r²SCAN+rVV10//rev-vdW-DF2 run on the reaction CF2C(O)CHC(CF2)O* → CF2C(O)CHC(CF)O* + F* on Cu(111) (remark: not checked against measurements) finished: reaction energy relative to isolated adsorbed species, without coadsorbate interactions = 0.24 eV
r²SCAN+rVV10 run on clean Co(0001), reaction CoCp2 → Co(C5H5)* + C5H5* (CoCp2 = bis(cyclopentadienyl)cobalt), 0.84 nm² cell (remark: not checked against measurements) finished: reaction energy from the separated reactants to the adsorbed products = -2.99 eV
ωB97M-V//r²SCAN+rVV10 run on uncovered β-Si₃N₄(0001), reaction HfCl4 → HfCl3* + Cl* (dissociative adsorption), 1.50 nm² cell (remark: not checked against measurements) finished: E_rxn at the most stable site found (product vs. separated reactants) = -6.46 eV
RPBE//rev-vdW-DF2 run on CCCHCHCC* dissociation into CHCHCC* and C2* on Mo(111) (remark: not checked against measurements) finished: reaction energy relative to isolated adsorbed species, without coadsorbate interactions = -0.04 eV
optB88-vdW//rev-vdW-DF2 run on elementary step SiF* → F* + Si* on the (100) surface of CoSi terminated by both Co and Si (remark: not checked against measurements) finished: reaction energy relative to isolated adsorbed species, without coadsorbate interactions = 0.06 eV
r²SCAN+rVV10 run on clean Ru(0001), reaction RuO4 → RuO3* + O* at a full inhibitor layer of 1,3-dimethylimidazol-2-ylidene (bound by IMe → C5H7N2* + ½ H2; 3.8 per nm²), less one molecule per cell,, 1.57 nm² cell (remark: not checked against measurements; a structure isn't fully relaxed; other bonds change too) finished: reaction energy from the separated reactants to the adsorbed products = -5.74 eV
RPBE//rev-vdW-DF2 run on the reaction Ti(CH3CH(CH3)OH)(CH3CH(CH3)O)(NH)* → Ti(CH3CH(CH3)O)(NH)* + CH3CH(CH3)OH* on N/Ti-terminated TiN(100) (remark: this method puts whole depositions too far uphill) finished: reaction energy relative to isolated adsorbed species, without coadsorbate interactions = 0.19 eV
HSE06-D3(BJ)//r²SCAN+rVV10 run on Si(100)-(2×1), with one F on each dimer atom, etch step (*Si)2(*SiF)Si• + PF5(g) → (*Si)2(*SiF)SiF + PF4(g) (the dangling bond taking F from PF5), 1.18 nm² cell (remark: not checked against measurements; its electronic state is in doubt) finished: reaction energy from the separated reactants to the adsorbed products, before desorption = 0.46 eV
rev-vdW-DF2 on r²SCAN+rVV10 geometries run on non-crystalline AlN, reaction Al-N + HBr → Al-Br + H-N of one molecule with one Al-N bond, mean over 3 typical bonds (remark: the same calculation in r2SCAN+rVV10 missed its lab check on reaction energies; a learned potential made the glass; the search is unsure in glasses with a metal; at some sites the attacked bond doesn't fully break; at some sites it includes a lasting rearrangement of the glass) finished: E(product) − E(empty glass) − E(free molecule) = 3.56 eV
r²SCAN+rVV10//rev-vdW-DF2 run on loss of one N(CH₃)₂ ligand from Al(N(CH₃)₂)2(acac)* to form Al(N(CH₃)₂)(acac)* and N(CH₃)₂* on the Al/Co termination of CoAl(110), acac: acetylacetonate (remark: this method puts whole depositions too far uphill; the slab's lower magnetic state isn't used) finished: reaction energy relative to isolated adsorbed species, without coadsorbate interactions = -0.09 eV
optB88-vdW//rev-vdW-DF2 run on AlH₂F(a) → AlHF(a) + H(a) on the Rh(111) facet (remark: this method puts whole depositions too far uphill; a bond is so stretched that an adsorbate may be little more than its pieces) finished: reaction energy relative to isolated adsorbed species, without coadsorbate interactions = -0.04 eV
rev-vdW-DF2 run on reaction RuCl₂(CO)₃* + H* → RuCl(CO)₃* + HCl* on Al-terminated RuAl(100) (remark: this method puts whole depositions too far uphill) finished: reaction energy relative to isolated adsorbed species, without coadsorbate interactions = 1.07 eV
RPBE//rev-vdW-DF2 run on reaction Ir(MeCp)(chd)* + O* → Ir(cyclo[CH2CHCHCHCHCH])(MeCp)* + OH* on Ir(111), chd: 1,3-cyclohexadiene (remark: this method puts whole depositions too far uphill) finished: reaction energy relative to isolated adsorbed species, without coadsorbate interactions = -1.00 eV
r²SCAN+rVV10//rev-vdW-DF2 run on surface reaction Ti(CH₃CH(CH₂)CH₃)(CH₃)Cl₂(ads) → Ti(CH₃)Cl₂(ads) + CH₃CH(CH₂)CH₃(ads) on Al-terminated γ-TiAl(110) (remark: this method puts whole depositions too far uphill; the energy of spin polarization is rev-vdW-DF2's; the slab's lower magnetic state isn't used) finished: reaction energy relative to isolated adsorbed species, without coadsorbate interactions = 0.41 eV
r²SCAN+rVV10//rev-vdW-DF2 run on reaction Pt(cyclo[CCHCHCHCH])(CH3)3* → Pt(CH3)3* + cyclo[CCHCHCHCH]* on Si-terminated PtSi(011) (axes b < a < c) (remark: this method puts whole depositions too far uphill) finished: reaction energy relative to isolated adsorbed species, without coadsorbate interactions = -0.53 eV
optB88-vdW//r²SCAN+rVV10 run on clean W(110), reaction [C2H3O2]* + Ru(tmm)(CO)3 → [C2H3O2]Ru(tmm)(CO)2* + CO (Ru(tmm)(CO)3 = tricarbonyl(trimethylenemethane)ruthenium) at a full inhibitor layer of acetic acid (bound by AcOH → C2H3O2* + ½ H2; 7.4 per nm²), less one molecule per cell,, 1.48 nm² cell (remark: not checked against measurements) finished: reaction energy from the separated reactants to the adsorbed products = 1.24 eV, overall reaction energy, separated reactants to separated products = 1.42 eV
r²SCAN+rVV10//rev-vdW-DF2 run on reaction NH₃* + O* → NH₂* + OH* on Al-terminated Al₃Ti(110) (remark: not checked against measurements) finished: reaction energy relative to isolated adsorbed species, without coadsorbate interactions = 0.30 eV
optB88-vdW//r²SCAN+rVV10 run on amorphous SiO₂ surface bearing 4.1 OH groups per nm², reaction SiMe3(NHSiMe3) → hmds* + H* (by N-H scission, opening one of the surface's Si-O bonds; SiMe3(NHSiMe3) = hexamethyldisilazane), 1.45 nm² cell (remark: not checked against measurements; one patch of a glass that a learned potential made; the slab has a lower form) finished: reaction energy from the separated reactants to the adsorbed products = -0.83 eV
RPBE//rev-vdW-DF2 run on reaction Ni(CH2CHCH2)(Cp)* → Ni(CH2CHCH2)* + (Cp)* on Al/Ni-terminated NiAl(110) precovered with 12.8 Al per nm², 0.94 nm² cell (remark: this method puts whole depositions too far uphill; the surface itself rearranges) finished: reaction energy relative to isolated adsorbed species, without coadsorbate interactions = -2.29 eV
r²SCAN+rVV10 run on Al(111) with 3.6 F per nm² on its terrace, etch step *AlF + *F → AlF2(g) (the Al is an adatom, and takes F from the terrace), 1.10 nm² cell (remark: not checked against measurements) finished: reaction energy with the adsorbed products as the final state = -0.51 eV
rev-vdW-DF2 run on AlH₂(CH₃)(a) → AlH(CH₃)(a) + H(a) on the Al-terminated (110) face of Al₃Ta (remark: this method puts whole depositions too far uphill) finished: reaction energy relative to isolated adsorbed species, without coadsorbate interactions = 0.70 eV
optB88-vdW//rev-vdW-DF2 run on NO* → N* + O* on Si-terminated NiSi₂(111) (remark: not checked against measurements; the surface itself rearranges) finished: reaction energy relative to isolated adsorbed species, without coadsorbate interactions = -1.36 eV
rev-vdW-DF2//r²SCAN+rVV10 run on amorphous Si₂N₂O substrate exposing 1.7 NH₂, 3.4 OH and 3.4 NH sites per square nanometer, reaction aniline → NHPh* + H* (by N-H scission, opening one of the surface's Si-N bonds), 1.18 nm² cell (remark: not checked against measurements; its edge-sharing tetrahedra may be unusually reactive; one patch of a glass that a learned potential made; the slab has a lower form) finished: reaction energy from the separated reactants to the adsorbed products = -0.67 eV
ωB97M-V//r²SCAN+rVV10 run on Cl-terminated rutile TiO₂(110) with terminal and bridging chlorine coverages of 2.6 and 2.6 nm⁻², respectively, etch step *TiCl2 + HCl(g) → *TiCl2-Cl + H (on 1 O) (HCl splitting its H-Cl bond), at a site where one Ti atom starts bonded to O at 1.83, O at 1.84, O at 1.96, O at 2.01, Cl at 2.47, Cl at 2.50 Å, 1.15 nm² cell (remark: not checked against measurements; includes the strain of a crowded layer; other bonds change too; sensitive to the slab's thickness; the product isn't quite the equation's) finished: ΔE from the separated reactants to the product = -0.22 eV
RPBE//rev-vdW-DF2 run on reaction TiCpCl3* → Ti(cyclo[CCHCHCHCH])Cl3* + H* on Si-terminated C54-TiSi2(111) (remark: this method puts whole depositions too far uphill) finished: reaction energy relative to isolated adsorbed species, without coadsorbate interactions = 0.14 eV
RPBE//rev-vdW-DF2 run on the reaction Mo((CH3)3CN)2(N(CH3)2)(NH3)* → Mo((CH3)3CN)2(N(CH3)2)(NH2)* + H* on Mo/N-terminated β-Mo2N(001) (remark: this method puts whole depositions too far uphill; the program warned about an electronic state) finished: reaction energy relative to isolated adsorbed species, without coadsorbate interactions = -1.29 eV
optB88-vdW//rev-vdW-DF2 run on the reaction CH3C(CH3)NH* → CH3C(CH3)N* + H* on Si-terminated Mo3Si(110) (remark: not checked against measurements) finished: reaction energy relative to isolated adsorbed species, without coadsorbate interactions = 0.03 eV
RPBE//r²SCAN+rVV10 run on uncovered amorphous InGaZnO₄ surface, etch step *Zn + *OH + HBr(g) → *Zn-Br + H2O(g) (HBr turning OH into H2O, with its Br going to Zn; once the site has reacted with 1 HBr), 1.16 nm² cell (remark: not checked against measurements; one patch of a glass that a learned potential made) finished: overall reaction energy, separated reactants to separated products = 0.36 eV
ωB97M-V//r²SCAN+rVV10 run on hydroxylated monoclinic ZrO₂ (1̄11) surface with a bridging OH density of 4.5 nm⁻², reaction O-H* + Mo(NMe2)4 → O-Mo(NMe2)3* + HNMe2 (Mo(NMe2)4 = tetrakis(dimethylamido)molybdenum), 1.33 nm² cell (remark: not checked against measurements; its electronic state is in doubt; the gaseous product is hardly bound there) finished: reaction energy from the separated reactants to the adsorbed products = -1.19 eV
r²SCAN+rVV10//rev-vdW-DF2 run on fragmentation of a C6 chain adsorbed on Al/Ir-terminated IrAl(110) into surface-bound CCCC and C2, chain-C6: a chain of bare carbon atoms (remark: not checked against measurements) finished: reaction energy relative to isolated adsorbed species, without coadsorbate interactions = -0.60 eV
r²SCAN+rVV10//rev-vdW-DF2 run on reaction ZrI2* → ZrI* + I* on Si-terminated ZrSi2(021) (axes c < a < b) (remark: this method puts whole depositions too far uphill) finished: reaction energy relative to isolated adsorbed species, without coadsorbate interactions = -0.02 eV
r²SCAN on r²SCAN+rVV10 geometries run on amorphous Si₂₈B₆P₄O₇₅ (BPSG, 3 B : 2 P : 14 Si), reaction Si-O + H2O → Si-OH + H-O of one molecule with one Si-O bond, lowest found in a search over such bonds (remark: the same calculation in r2SCAN+rVV10 missed its lab check on reaction energies; the glass is a bond-switching model) finished: E(product) − E(empty glass) − E(free molecule) = -0.54 eV